Calculated properties

intermediate in the gas-phase ligand-exchange reaction NbBr5 + Al(N(CH3)2)3 → Nb(N(CH3)2)Br4 + Al(N(CH3)2)2Br, singlet, with both the reactant and the product bonds / ωB97X-D3(BJ) / Al–Br distance (bond formed in the reaction): 2.42 Å / bond order (Mayer) of the Al–Br bond formed on going from reactants to products: 0.59